Simulation summary

Formula, System, Theory, Root-mean-square displacement of Cu along one axis at 0 K by HSE06 [Å], Root-mean-square displacement of Cu along one axis at 298 K by HSE06 [Å]
sulvanite Cu3VS4, element: Cu, harmonic phonons in HSE06 (as a correction to r²SCAN's), 0.0506, 0.118